Calculated properties

Crystal	Space group	Method	Remark	Enthalpy of mixing ΔH_mix from the C2/m end members Co8Ni3 and Co8Pt3 [meV/atom]
intermetallic Co8Ni2Pt	C2/m	r2SCAN+rVV10	doubtful: it includes the strain energy of another functional's geometry	6.839